According to SevenNet-0 (machine-learned potential), LiCa (P4/mmm, no. 123) (remark: doubtful: the cell and its end members may not have kept one structure) has an enthalpy of mixing ΔH_mix with respect to pure Fm-3m calcium and Fm-3m lithium of 23.89 meV atom⁻¹.